Relaxed structures from a DFT study of the reaction N-W(NtBu)2(NMe2)* + NH3 + NH3 → N-W(NtBu)2(NH2)* + HNMe2 + NH3 (co-reactant's ligand exchange; following N-H* + W(NtBu)2(NMe2)2 → N-W(NtBu)2(NMe2)* + HNMe2; the grafted W is bonded to one NH of the surface) on β-Si3N4(0001) with 6.0 NH2 and 6.0 NH per nm²

They can include metastable forms, forms that only their symmetry keeps from distorting, and reference structures, such as a clean host or a free molecule. Many lattices were held, and may come from another functional. Learned potentials proposed many of the starting structures, and made any amorphous part.

A slab (8 C, 64 H, 72 N, 45 Si and 1 W atoms), relaxed in r2SCAN+rVV10 with the first 60 atoms held:
190
Lattice="13.1581 0 0 -6.5791 11.3953 0 0 0 27.5" pbc="T T F"
H 10.907 0.976 6
H 6.859 1.361 6
H 1.971 1.461 6
H 4.328 4.775 6
H 0.28 5.159 6
H 8.55 5.26 6
H -2.251 8.573 6
H 6.859 8.958 6
H 1.971 9.058 6
H 4.546 1.866 6.36
H -0.657 2.727 6.36
H 9.269 3.005 6.359
H -2.033 5.664 6.36
H 5.922 6.525 6.36
H 2.689 6.803 6.359
H 4.546 9.463 6.36
H -0.657 10.323 6.36
H -3.89 10.602 6.359
N 8.772 0 7.197
Si 10.487 0.212 7.197
Si 7.731 1.379 7.197
Si 1.52 2.207 7.197
N -0.203 2.392 7.197
N 4.609 2.426 7.197
N 8.752 2.779 7.197
N 2.193 3.798 7.197
Si 3.908 4.011 7.197
Si 1.152 5.177 7.197
Si 8.099 6.006 7.197
N -1.97 6.225 7.197
N 6.376 6.191 7.197
N 2.173 6.577 7.197
N -4.386 7.597 7.197
Si -2.672 7.809 7.197
Si 7.731 8.975 7.197
Si 1.52 9.804 7.197
N -0.203 9.989 7.197
N 4.609 10.023 7.197
N -4.406 10.375 7.197
N 4.386 0 8.649
N 10.985 1.02 8.649
N 1.97 1.372 8.649
N 6.783 1.406 8.649
Si 5.059 1.591 8.649
Si -1.152 2.42 8.649
Si 9.251 3.586 8.649
N -2.193 3.799 8.649
N 4.406 4.818 8.649
N 0.203 5.205 8.649
N 8.549 5.171 8.649
Si -1.52 5.389 8.649
Si 5.427 6.218 8.649
Si 2.672 7.384 8.649
N 4.386 7.597 8.649
N -2.173 8.617 8.649
N 1.97 8.969 8.649
N 6.782 9.003 8.649
Si 5.059 9.188 8.649
Si -1.152 10.017 8.649
Si -3.908 11.183 8.649
N 8.774 -0.001 10.125
Si 10.495 0.2 10.101
Si 7.739 1.388 10.097
Si 1.505 2.207 10.102
N -0.22 2.393 10.095
N 4.613 2.413 10.093
N 8.762 2.79 10.094
N 2.192 3.798 10.131
Si 3.913 3.998 10.101
Si 1.16 5.189 10.101
Si 8.085 6.006 10.102
N -1.961 6.212 10.093
N 6.361 6.187 10.094
N 2.183 6.589 10.094
N -4.386 7.596 10.129
Si -2.665 7.798 10.101
Si 7.738 8.987 10.101
Si 1.506 9.804 10.102
N -0.219 9.988 10.095
N 4.619 10.01 10.095
N -4.4 10.39 10.094
N 6.792 1.42 11.544
N 4.383 0 11.647
N 10.995 1.002 11.557
N 1.944 1.375 11.558
Si 5.073 1.587 11.554
Si -1.163 2.411 11.556
Si 9.248 3.601 11.554
N -2.192 3.801 11.648
N 4.409 4.8 11.556
N 0.217 5.222 11.557
N 8.532 5.173 11.555
Si -1.504 5.389 11.554
Si 5.417 6.203 11.556
Si 2.671 7.401 11.555
N 4.389 7.594 11.645
N -2.169 8.599 11.555
N 1.952 8.969 11.556
N 6.795 9.012 11.554
Si 5.076 9.182 11.556
Si -1.165 10.006 11.556
Si -3.915 11.197 11.558
N 4.564 2.452 12.937
N 8.752 2.719 12.932
N 6.421 6.208 12.939
N -2.02 6.25 12.937
N 2.18 6.533 12.943
N -0.163 10.011 12.939
N 4.561 10.046 12.934
N -4.408 10.316 12.936
Si 10.46 0.215 13.01
Si 7.719 1.357 13.003
Si 1.54 2.212 13.021
N -0.162 2.441 12.95
Si 3.899 4.024 13.02
Si 1.151 5.173 13.016
Si 8.116 6.002 13.019
Si -2.685 7.824 13.018
Si 7.72 8.955 13.019
Si 1.532 9.801 13.018
N 2.186 11.39 13.146
N 2.192 3.804 13.183
N 8.771 7.591 13.18
H 4.156 1.819 13.626
H 9.477 2.709 13.647
H -0.46 3.183 13.59
H -2.447 5.615 13.613
H 2.937 6.486 13.626
H 6.084 6.891 13.619
H 4.178 9.419 13.642
H -3.652 10.272 13.621
H -0.489 10.7 13.619
H 11.909 1.45 14.26
N 10.977 1.05 14.438
N 6.741 1.26 14.415
N 2.105 1.367 14.416
N 4.335 4.925 14.431
N 0.139 5.116 14.42
N 8.679 5.167 14.429
N -2.247 8.725 14.425
N 6.727 8.865 14.428
H 1.786 0.414 14.53
H -0.539 5.864 14.506
N 2.083 9.011 14.46
H 6.087 2.012 14.585
H 8.343 4.226 14.583
H 5.318 5.125 14.565
H 1.753 8.066 14.609
H -1.27 8.95 14.556
H 6.062 9.6 14.632
H 7.327 1.071 15.225
H 2.018 1.886 15.279
H 3.906 4.587 15.283
H 0.65 4.989 15.284
H 8.638 5.713 15.28
H -2.675 8.405 15.284
H 7.227 8.584 15.262
H 1.925 9.59 15.28
W 10.708 0.624 16.333
H 0.608 3.145 16.367
H 4.186 9.381 16.637
H 6.319 0.082 16.728
H 7.04 2.583 16.719
H -1.614 4.305 16.698
N 4.764 10.207 16.719
N 8.986 0.663 16.808
H 5.672 9.986 17.097
N 11.75 1.717 17.227
C 0.651 2.935 17.439
H 1.222 2.014 17.591
C 7.516 2.411 17.688
C 0.241 11.38 17.695
C 7.997 0.961 17.828
H 8.367 3.092 17.773
C -1.565 4.065 17.764
H 0.6 10.352 17.795
H 1.168 3.755 17.947
C -0.776 2.768 17.976
H 10.573 3.953 18.14
H -1.087 4.895 18.294
H 6.083 0.168 18.483
H 6.794 2.652 18.475
C 8.637 0.78 19.21
H 9.471 1.475 19.326
H 2.443 11.158 19.317
C -0.731 2.405 19.463
H -0.217 1.451 19.606
H 11.419 2.317 19.872
H 7.909 0.966 20.006
H -0.197 3.176 20.026

A slab (8 C, 64 H, 72 N, 45 Si and 1 W atoms), relaxed in r2SCAN+rVV10 with the first 60 atoms held:
190
Lattice="13.1581 0 0 -6.5791 11.3953 0 0 0 27.5" pbc="T T F"
H 10.907 0.976 6
H 6.859 1.361 6
H 1.971 1.461 6
H 4.328 4.775 6
H 0.28 5.159 6
H 8.55 5.26 6
H -2.251 8.573 6
H 6.859 8.958 6
H 1.971 9.058 6
H 4.546 1.866 6.36
H -0.657 2.727 6.36
H 9.269 3.005 6.359
H -2.033 5.664 6.36
H 5.922 6.525 6.36
H 2.689 6.803 6.359
H 4.546 9.463 6.36
H -0.657 10.323 6.36
H -3.89 10.602 6.359
N 8.772 0 7.197
Si 10.487 0.212 7.197
Si 7.731 1.379 7.197
Si 1.52 2.207 7.197
N -0.203 2.392 7.197
N 4.609 2.426 7.197
N 8.752 2.779 7.197
N 2.193 3.798 7.197
Si 3.908 4.011 7.197
Si 1.152 5.177 7.197
Si 8.099 6.006 7.197
N -1.97 6.225 7.197
N 6.376 6.191 7.197
N 2.173 6.577 7.197
N -4.386 7.597 7.197
Si -2.672 7.809 7.197
Si 7.731 8.975 7.197
Si 1.52 9.804 7.197
N -0.203 9.989 7.197
N 4.609 10.023 7.197
N -4.406 10.375 7.197
N 4.386 0 8.649
N 10.985 1.02 8.649
N 1.97 1.372 8.649
N 6.783 1.406 8.649
Si 5.059 1.591 8.649
Si -1.152 2.42 8.649
Si 9.251 3.586 8.649
N -2.193 3.799 8.649
N 4.406 4.818 8.649
N 0.203 5.205 8.649
N 8.549 5.171 8.649
Si -1.52 5.389 8.649
Si 5.427 6.218 8.649
Si 2.672 7.384 8.649
N 4.386 7.597 8.649
N -2.173 8.617 8.649
N 1.97 8.969 8.649
N 6.782 9.003 8.649
Si 5.059 9.188 8.649
Si -1.152 10.017 8.649
Si -3.908 11.183 8.649
N 8.774 -0.001 10.125
Si 10.494 0.201 10.102
Si 7.739 1.388 10.097
Si 1.505 2.206 10.103
N -0.22 2.391 10.097
N 4.613 2.413 10.093
N 8.763 2.79 10.093
N 2.191 3.797 10.131
Si 3.912 3.998 10.101
Si 1.16 5.188 10.1
Si 8.085 6.006 10.1
N -1.961 6.212 10.094
N 6.36 6.187 10.094
N 2.184 6.588 10.094
N -4.386 7.597 10.129
Si -2.665 7.797 10.101
Si 7.739 8.987 10.1
Si 1.506 9.804 10.102
N -0.22 9.989 10.095
N 4.619 10.011 10.095
N -4.4 10.391 10.095
N 6.791 1.421 11.544
N 4.383 0.001 11.648
N 10.992 1.003 11.562
N 1.942 1.375 11.562
Si 5.073 1.588 11.554
Si -1.163 2.409 11.559
Si 9.251 3.601 11.552
N -2.19 3.801 11.648
N 4.407 4.8 11.556
N 0.218 5.22 11.555
N 8.535 5.172 11.552
Si -1.501 5.388 11.555
Si 5.416 6.203 11.555
Si 2.67 7.399 11.554
N 4.389 7.594 11.646
N -2.169 8.6 11.555
N 1.95 8.967 11.553
N 6.796 9.012 11.553
Si 5.077 9.181 11.554
Si -1.166 10.006 11.556
Si -3.915 11.198 11.559
N 4.564 2.453 12.937
N 8.756 2.718 12.928
N 6.423 6.209 12.936
N -2.015 6.251 12.937
N 2.176 6.532 12.941
N -0.165 10.009 12.94
N 4.563 10.046 12.932
N -4.41 10.319 12.939
Si 10.456 0.213 13.013
Si 7.721 1.358 13.002
Si 1.533 2.209 13.026
N -0.17 2.429 12.958
Si 3.896 4.023 13.019
Si 1.149 5.17 13.017
Si 8.118 6.002 13.014
Si -2.681 7.824 13.018
Si 7.724 8.953 13.014
Si 1.531 9.797 13.015
N 2.181 11.386 13.136
N 2.189 3.8 13.181
N -4.383 7.59 13.175
H 4.164 1.819 13.629
H 9.476 2.717 13.648
H -0.47 3.17 13.598
H -2.435 5.617 13.617
H 2.929 6.492 13.63
H 6.089 6.896 13.615
H 4.18 9.415 13.636
H -3.654 10.276 13.625
H -0.49 10.699 13.62
N 6.748 1.282 14.419
N 2.096 1.375 14.43
H 11.853 1.442 14.37
N 4.335 4.926 14.428
N 0.139 5.101 14.417
N 8.676 5.169 14.425
N -2.246 8.725 14.427
N 6.732 8.854 14.422
N 10.927 1.016 14.481
H -0.531 5.848 14.541
N 2.087 9.007 14.454
H 1.77 0.426 14.563
H 6.11 2.047 14.59
H 8.331 4.23 14.579
H 5.319 5.127 14.553
H 1.743 8.067 14.61
H -1.268 8.946 14.56
H 6.065 9.586 14.627
H 7.332 1.08 15.227
H 2.027 1.91 15.286
H 3.915 4.586 15.283
H 0.624 4.887 15.278
H 8.622 5.72 15.272
H -2.675 8.404 15.285
H 7.238 8.581 15.255
H 1.935 9.597 15.27
W 10.591 0.394 16.321
H 4.206 9.152 16.343
H -0.338 11.026 16.341
N 4.726 9.99 16.571
N 8.855 0.263 16.732
H 0.321 3.1 16.762
H -1.189 4 16.931
H 6.829 2.075 17.026
H 5.616 9.776 16.996
H 0.486 9.691 17.17
C 0.1 10.709 17.29
N 11.558 1.413 17.371
C -0.4 3.486 17.488
C 7.807 0.256 17.735
C 7.266 1.675 17.945
H -0.692 10.683 18.045
H 0.102 4.204 18.144
H 0.867 1.2 18.317
C -0.988 2.324 18.296
H 8.077 2.338 18.256
H 6.494 1.679 18.721
H 10.317 3.339 18.772
H 2.234 10.135 18.915
C 0.13 1.577 19.032
C 1.812 11.133 19.056
C 11.139 2.848 19.298
H 9.189 0.4 19.399
H -0.28 0.73 19.587
H 0.636 2.244 19.736
H 1.039 11.081 19.83
H 10.73 2.027 19.891
H -1.559 3.571 19.979

A slab (8 C, 64 H, 72 N, 45 Si and 1 W atoms), relaxed in r2SCAN+rVV10 with the first 60 atoms held:
190
Lattice="13.1581 0 0 -6.5791 11.3953 0 0 0 27.5" pbc="T T F"
H 10.907 0.976 6
H 6.859 1.361 6
H 1.971 1.461 6
H 4.328 4.775 6
H 0.28 5.159 6
H 8.55 5.26 6
H -2.251 8.573 6
H 6.859 8.958 6
H 1.971 9.058 6
H 4.546 1.866 6.36
H -0.657 2.727 6.36
H 9.268 3.005 6.359
H -2.033 5.664 6.36
H 5.922 6.525 6.36
H 2.69 6.803 6.359
H 4.546 9.463 6.36
H -0.657 10.323 6.36
H -3.89 10.602 6.359
N 8.772 0 7.197
Si 10.487 0.212 7.197
Si 7.731 1.378 7.197
Si 1.52 2.207 7.197
N -0.203 2.392 7.197
N 4.609 2.426 7.197
N 8.752 2.779 7.197
N 2.193 3.798 7.197
Si 3.908 4.011 7.197
Si 1.152 5.177 7.197
Si 8.099 6.006 7.197
N -1.97 6.225 7.197
N 6.376 6.19 7.197
N 2.173 6.577 7.197
N -4.386 7.597 7.197
Si -2.672 7.809 7.197
Si 7.731 8.975 7.197
Si 1.52 9.804 7.197
N -0.203 9.989 7.197
N 4.609 10.023 7.197
N -4.406 10.375 7.197
N 4.386 0 8.649
N 10.985 1.02 8.649
N 1.97 1.372 8.649
N 6.782 1.406 8.649
Si 5.059 1.591 8.649
Si -1.152 2.42 8.649
Si 9.251 3.586 8.649
N -2.193 3.798 8.649
N 4.406 4.818 8.649
N 0.203 5.205 8.649
N 8.549 5.171 8.649
Si -1.52 5.39 8.649
Si 5.427 6.218 8.649
Si 2.672 7.384 8.649
N 4.386 7.597 8.649
N -2.173 8.617 8.649
N 1.97 8.969 8.649
N 6.782 9.003 8.649
Si 5.059 9.188 8.649
Si -1.152 10.017 8.649
Si -3.908 11.183 8.649
N 8.774 -0.001 10.125
Si 10.495 0.2 10.102
Si 7.739 1.388 10.097
Si 1.505 2.206 10.104
N -0.22 2.393 10.096
N 4.613 2.412 10.094
N 8.762 2.79 10.094
N 2.192 3.797 10.133
Si 3.913 3.998 10.102
Si 1.16 5.189 10.101
Si 8.084 6.006 10.101
N -1.961 6.213 10.094
N 6.36 6.186 10.095
N 2.184 6.587 10.093
N -4.386 7.596 10.13
Si -2.666 7.798 10.101
Si 7.739 8.987 10.101
Si 1.506 9.805 10.102
N -0.22 9.99 10.095
N 4.62 10.01 10.095
N -4.4 10.391 10.096
N 6.792 1.42 11.547
N 4.384 0 11.65
N 10.996 1 11.56
N 1.941 1.375 11.563
Si 5.074 1.587 11.556
Si -1.165 2.411 11.555
Si 9.247 3.602 11.553
N -2.192 3.801 11.646
N 4.409 4.798 11.558
N 0.217 5.221 11.556
N 8.531 5.173 11.554
Si -1.503 5.389 11.554
Si 5.416 6.202 11.556
Si 2.671 7.401 11.554
N 4.389 7.593 11.643
N -2.169 8.599 11.556
N 1.949 8.967 11.552
N 6.797 9.012 11.554
Si 5.077 9.18 11.554
Si -1.164 10.005 11.558
Si -3.915 11.198 11.56
N 4.563 2.45 12.94
N 8.756 2.718 12.93
N -2.018 6.249 12.937
N 6.421 6.211 12.938
N 2.18 6.532 12.94
N -0.162 10.005 12.942
N 4.564 10.041 12.933
N -4.408 10.319 12.94
Si 10.459 0.206 13.009
Si 7.724 1.356 13.004
Si 1.533 2.212 13.026
N -0.17 2.446 12.954
Si 3.897 4.022 13.022
Si 1.153 5.173 13.015
Si 8.116 6.004 13.017
Si -2.682 7.824 13.019
Si 7.722 8.955 13.018
Si 1.534 9.796 13.018
N 2.184 11.386 13.136
N 2.19 3.801 13.186
N 8.773 7.591 13.178
H 4.162 1.817 13.632
H 9.482 2.711 13.644
H -0.458 3.201 13.582
H -2.448 5.614 13.612
H 2.932 6.495 13.628
H 6.084 6.895 13.618
H 4.167 9.407 13.628
H -3.652 10.275 13.626
H -0.489 10.692 13.624
H 11.861 1.505 14.261
N 10.964 1.034 14.444
N 6.752 1.278 14.424
N 2.081 1.372 14.432
N 4.338 4.923 14.431
N 0.14 5.114 14.417
N 8.68 5.169 14.423
N -2.243 8.72 14.43
N 6.73 8.866 14.429
N 2.113 9.01 14.442
H 1.761 0.419 14.545
H -0.53 5.867 14.514
H 6.11 2.041 14.594
H 8.35 4.226 14.58
H 5.321 5.124 14.559
H 1.784 8.075 14.638
H -1.264 8.937 14.562
H 6.097 9.627 14.636
H 7.331 1.08 15.234
H 1.977 1.896 15.291
H 3.915 4.584 15.286
H 0.648 4.967 15.281
H 8.657 5.713 15.276
H -2.671 8.394 15.286
H 7.242 8.597 15.26
H 2.078 9.611 15.261
H -1.817 4.388 16.203
W 10.735 0.611 16.343
H -0.143 10.932 16.381
N 9.046 0.215 16.767
H 0.437 3.37 16.758
H 4.81 9.486 16.847
N 5.193 10.421 16.84
H 6.972 1.991 17.07
N 11.446 1.953 17.221
H 0.702 9.615 17.215
H 6.125 10.442 17.226
H 9.984 4.181 17.323
C -2.091 4.326 17.259
C 0.303 10.627 17.331
C 7.996 0.193 17.769
C 0.154 3.34 17.814
H -1.833 5.27 17.751
C -1.365 3.152 17.928
C 7.434 1.603 17.981
H -0.488 10.596 18.088
H 8.24 2.282 18.271
H 0.676 2.504 18.288
H 0.47 4.269 18.298
H 6.677 1.597 18.772
H 2.462 10.093 18.945
C 2.024 11.085 19.086
H 9.395 0.367 19.418
C 11.383 3.037 19.398
H 10.301 2.91 19.48
H 11.866 2.173 19.862
H 1.261 11.023 19.868
H -1.487 3.937 19.95

A slab (8 C, 64 H, 72 N, 45 Si and 1 W atoms), relaxed in r2SCAN+rVV10 with the first 60 atoms held:
190
Lattice="13.1581 0 0 -6.5791 11.3953 0 0 0 27.5" pbc="T T F"
H 10.907 0.976 6
H 6.859 1.361 6
H 1.971 1.461 6
H 4.328 4.775 6
H 0.28 5.159 6
H 8.55 5.26 6
H -2.251 8.573 6
H 6.859 8.958 6
H 1.971 9.058 6
H 4.546 1.866 6.36
H -0.657 2.727 6.36
H 9.268 3.005 6.359
H -2.033 5.664 6.36
H 5.922 6.525 6.36
H 2.69 6.803 6.359
H 4.546 9.463 6.36
H -0.657 10.323 6.36
H -3.89 10.602 6.359
N 8.772 0 7.197
Si 10.487 0.212 7.197
Si 7.731 1.378 7.197
Si 1.52 2.207 7.197
N -0.203 2.392 7.197
N 4.609 2.426 7.197
N 8.752 2.779 7.197
N 2.193 3.798 7.197
Si 3.908 4.011 7.197
Si 1.152 5.177 7.197
Si 8.099 6.006 7.197
N -1.97 6.225 7.197
N 6.376 6.19 7.197
N 2.173 6.577 7.197
N -4.386 7.597 7.197
Si -2.672 7.809 7.197
Si 7.731 8.975 7.197
Si 1.52 9.804 7.197
N -0.203 9.989 7.197
N 4.609 10.023 7.197
N -4.406 10.375 7.197
N 4.386 0 8.649
N 10.985 1.02 8.649
N 1.97 1.372 8.649
N 6.782 1.406 8.649
Si 5.059 1.591 8.649
Si -1.152 2.42 8.649
Si 9.251 3.586 8.649
N -2.193 3.798 8.649
N 4.406 4.818 8.649
N 0.203 5.205 8.649
N 8.549 5.171 8.649
Si -1.52 5.39 8.649
Si 5.427 6.218 8.649
Si 2.672 7.384 8.649
N 4.386 7.597 8.649
N -2.173 8.617 8.649
N 1.97 8.969 8.649
N 6.782 9.003 8.649
Si 5.059 9.188 8.649
Si -1.152 10.017 8.649
Si -3.908 11.183 8.649
N 8.775 0.001 10.128
Si 10.496 0.201 10.106
Si 7.739 1.389 10.101
Si 1.505 2.207 10.103
N -0.22 2.392 10.095
N 4.616 2.411 10.096
N 8.761 2.791 10.095
N 2.192 3.797 10.132
Si 3.914 3.997 10.102
Si 1.16 5.188 10.1
Si 8.084 6.007 10.1
N -1.962 6.213 10.094
N 6.36 6.188 10.094
N 2.183 6.587 10.093
N -4.386 7.597 10.131
Si -2.666 7.799 10.102
Si 7.738 8.988 10.101
Si 1.505 9.806 10.1
N -0.22 9.992 10.095
N 4.62 10.011 10.094
N -4.399 10.39 10.096
N 1.948 8.97 11.546
N 11 0.997 11.568
N 1.942 1.373 11.56
N 6.797 1.421 11.555
Si 5.078 1.586 11.558
Si -1.166 2.411 11.553
Si 9.247 3.602 11.554
N -2.193 3.802 11.645
N 4.411 4.797 11.556
N 0.217 5.219 11.554
N 8.53 5.174 11.554
Si -1.503 5.389 11.554
Si 5.413 6.205 11.554
Si 2.666 7.402 11.553
N 4.385 7.594 11.64
N -2.169 8.6 11.557
N 6.796 9.014 11.555
Si 5.076 9.179 11.553
Si -1.162 10.004 11.558
Si -3.912 11.198 11.559
N 4.387 0 11.65
N 4.562 2.45 12.94
N -0.168 2.453 12.949
N 8.761 2.717 12.933
N 6.418 6.224 12.935
N -2.02 6.25 12.937
N 2.174 6.528 12.935
N -0.157 10.002 12.941
N 4.562 10.032 12.936
N -4.407 10.323 12.939
Si 10.471 0.203 13.026
Si 7.729 1.354 13.016
Si 1.533 2.209 13.022
Si 3.898 4.022 13.019
Si 1.152 5.168 13.012
Si 8.112 6.012 13.011
Si -2.682 7.825 13.021
Si 7.723 8.961 13.018
Si 1.539 9.796 13.016
N 2.192 3.798 13.18
N -4.387 7.597 13.181
N 2.192 11.386 13.153
H 4.158 1.815 13.629
H 9.487 2.715 13.647
H -0.441 3.231 13.56
H -2.445 5.616 13.614
H 2.926 6.494 13.625
H 6.081 6.908 13.614
H 4.145 9.39 13.612
H -3.661 10.293 13.634
H -0.492 10.679 13.629
H 11.824 1.603 14.212
N 6.744 1.291 14.427
N 2.079 1.375 14.433
N 4.339 4.925 14.424
N 0.14 5.083 14.41
N 8.664 5.165 14.414
N -2.24 8.718 14.434
N 6.723 8.889 14.429
N 2.129 8.997 14.412
N 10.998 1.032 14.452
H 8.32 4.219 14.526
H 5.32 5.141 14.546
H 1.715 0.441 14.575
H 6.086 2.042 14.585
H -0.535 5.822 14.553
H 1.841 8.061 14.647
H -1.257 8.917 14.566
H 6.087 9.665 14.57
H 2.353 9.582 15.209
H 7.25 1.042 15.268
H 1.984 1.925 15.278
H 3.924 4.592 15.285
H 0.613 4.836 15.269
H 8.574 5.689 15.275
H -2.667 8.381 15.287
H 7.245 8.693 15.275
H -2.379 4.784 16.086
H 0.473 10.349 16.339
W 10.895 0.778 16.393
H 8.552 3.652 16.722
N 3.01 11.061 16.857
H 2.135 8.484 17.015
C -2.098 4.761 17.142
N 5.975 11.363 17.057
N 10.811 2.358 17.165
H -1.009 4.683 17.206
H 6.091 10.37 17.202
H 6.995 0.437 17.316
C 0.63 10.76 17.34
H 0.125 0.488 17.521
H -2.407 5.698 17.617
C 10.408 3.561 17.838
C 8.881 3.684 17.763
C 2.065 10.515 17.814
C 2.325 9.009 17.953
H -0.084 10.287 18.022
H 8.547 4.625 18.211
H 3.364 8.831 18.242
H 8.403 2.858 18.296
H 1.672 8.583 18.721
H 8.694 0.864 19.1
C 2.279 11.182 19.176
C 10.857 3.494 19.302
H -1.215 3.389 19.361
H 3.304 11.018 19.521
H 10.401 2.635 19.801
H 10.567 4.405 19.835
H 1.588 10.773 19.919
